First-principles data

Crystal & System & Method & Remark & Result \\
\hline
a free-standing (111) film of 5 cation layers cut from polar orthorhombic (Pca21) ZrO2 & polar axis c, with 5 H2O taken up on each face per 46 Å² cell & r2SCAN+rVV10 & not checked against measurements & mean bond length in cation layer 1 (counted from the polarization's positive face) 2.130 Å; mean bond length in cation layer 2 (counted from the polarization's positive face) 2.136 Å; mean bond length in cation layer 3 (counted from the polarization's positive face) 2.137 Å; mean bond length in cation layer 4 (counted from the polarization's positive face) 2.137 Å; mean bond length in cation layer 5 (counted from the polarization's positive face) 2.140 Å \\
freestanding Hf0.5Zr0.5O2 membrane with (010) faces and 6 cation layers, derived from the polar oIII polymorph (Pca2_1) & [001] polar axis, Hf and Zr on alternating atomic planes, H2O adsorbed on both surfaces at 3 per 27 Å² each & r2SCAN+rVV10 & not checked against measurements & mean bond length in cation layer 1 (counted from the surface, mean of both faces) 2.135 Å; mean bond length in cation layer 2 (counted from the surface, mean of both faces) 2.141 Å; mean bond length in cation layer 3 (counted from the surface, mean of both faces) 2.140 Å \\
freestanding HfO2 membrane with (101) faces and 8 cation layers, derived from the polar oIII polymorph (Pca2_1) & polarization along c, H2O adsorbed on both sides, 5 per side per 36 Å² surface cell & r2SCAN+rVV10 & not checked against measurements; it may have no barrier to the lower form; only metastable & mean bond length in cation layer 1 (counted from the polarization's positive face) 2.113 Å; mean bond length in cation layer 2 (counted from the polarization's positive face) 2.118 Å; mean bond length in cation layer 3 (counted from the polarization's positive face) 2.126 Å; mean bond length in cation layer 4 (counted from the polarization's positive face) 2.117 Å; mean bond length in cation layer 5 (counted from the polarization's positive face) 2.121 Å; mean bond length in cation layer 6 (counted from the polarization's positive face) 2.117 Å \\